{"compound": "near-interfacial V_O defect with one H atom added, a-HfO₂ on a-SiO₂", "system": "1.5 Å from interface 1 on the amorphous SiO₂ side", "method": "r2SCAN", "remark": "one site in one model; a metastable level in HSE06; the same calculation in HSE06 missed its lab check", "E_t − E_v (+1/0), a-HfO₂ [eV]": 3.94}
{"compound": "V_O near the a-HfO₂/a-Al₂O₃ interface", "system": "site with 1 Al and 2 Hf neighbors in amorphous Al₂O₃, 0.1 Å away from interface 1", "method": "HSE06", "remark": "one site in one model; one charge is only metastable; the glass itself may hold the carrier; this method missed its lab check", "E_t − E_v (-1/-2), a-HfO₂ [eV]": 5.53, "thermodynamic transition level (-1/-2), energy below the conduction band minimum of amorphous HfO₂ [eV]": 0.02, "E_t − E_v (-1/-2), a-Al₂O₃ [eV]": 5.68, "thermodynamic transition level (-1/-2), energy below the conduction band minimum of amorphous Al₂O₃ [eV]": -0.24}